Calculated properties

melt-quenched amorphous FeCoB (atomic ratio Fe:Co:B = 59:9:32) / DFT (r2SCAN) (remark: a learned potential made the glass; this method failed its lab check) / κ$_{ph}$ at room temperature 0.86 W/mK
glassy Al$_{14.6}$Si$_{14.6}$K$_{10.4}$Sr$_{2.1}$O$_{58.3}$ / r2SCAN+rVV10 (remark: a learned potential made the glass; the cells have voids) / mean Born effective charge of aluminum 2.52 e / mean Born effective charge of potassium 1.18 e / mean Born effective charge of oxygen -1.66 e / mean Born effective charge of silicon 2.97 e / mean Born effective charge of strontium 2.35 e
amorphous W59Mo33Ta8 / DFT (r2SCAN) (remark: a learned potential made the glass; some cells are partly ordered) / c$_v$ (harmonic, 500 K) 0.159 J/g·K / c$_v$ (harmonic, 600 K) 0.159 J/g·K
glassy InGeAsTe (atomic ratio In:Ge:As:Te = 8:9:10:73) / r2SCAN+rVV10 (remark: a learned potential made the glass) / high-frequency dielectric constant 15.2 / static dielectric constant ε$_0$ 35.0
amorphous Si56H29N15 at 2.368 g/cm³ / r2SCAN+rVV10 (remark: a learned potential made the glass; this method failed its lab check; its conductivities tend to be low) / k$_{AF}$ (T = 300 K) 0.644 W/mK / thermal diffusivity (300 K) 0.336 mm²/s
glassy Si–Y–Ti–O–N (20.2 at.% Si, 13.8 at.% Y, 3.4 at.% Ti, 51.9 at.% O and 10.6 at.% N) / a learned potential / density ρ 3.706 g/cm³ / number density (ρ$_N$) 75.915 atoms/nm³ / cation coordination number (average) 5.079
glassy La–Hf–Zr–O–N (15.7 at.% La, 13.3 at.% Hf, 11.3 at.% Zr, 34.1 at.% O and 25.7 at.% N) / r2SCAN+rVV10 (remark: a learned potential made the glass; this method failed its lab check; its conductivities tend to be low) / harmonic (Allen-Feldman) thermal conductivity at 600 K 0.844 W/mK
glassy Si–Ba–Al–B–O–N (35.7 at.% Si, 2.6 at.% Ba, 2.1 at.% Al, 2.1 at.% B, 11.5 at.% O and 46 at.% N) / r2SCAN+rVV10 (remark: a learned potential made the glass) / c$_v$ (harmonic, 100 K) 0.175 J/g·K / c$_v$ (harmonic, 150 K) 0.308 J/g·K / c$_v$ (harmonic, 200 K) 0.431 J/g·K / c$_v$ (harmonic, 250 K) 0.539 J/g·K / c$_v$ (harmonic, 300 K) 0.630 J/g·K / c$_v$ (harmonic, 400 K) 0.767 J/g·K
glassy Si$_{17.5}$Al$_{8.9}$B$_5$Ti$_{4.3}$O$_{64.3}$ / r2SCAN with HSE06's shift (remark: a learned potential made the glass) / calculated E$_g$ (Tauc) 4.683 eV / refractive index at 633 nm 1.594
glassy Hf$_{23.7}$Al$_{6.2}$Ti$_{4.5}$O$_{65.6}$ / r2SCAN+rVV10 (remark: a learned potential made the glass) / mean Born effective charge of aluminum 3.11 e / mean Born effective charge of hafnium 4.96 e / mean Born effective charge of oxygen -2.40 e / mean Born effective charge of titanium 4.75 e
amorphous Si93Ba7 oxynitride with 40% N / r2SCAN+rVV10 (remark: a learned potential made the glass) / mean Born effective charge of barium 2.69 e / mean Born effective charge of nitrogen -2.14 e / mean Born effective charge of oxygen -1.81 e / mean Born effective charge of silicon 3.18 e
glassy SiBN:H (30 at.% Si, 7 at.% B, 31 at.% N and 32 at.% H, mass density 2.419 g cm⁻³) / r2SCAN+rVV10 (remark: a learned potential made the glass) / p 4.4 GPa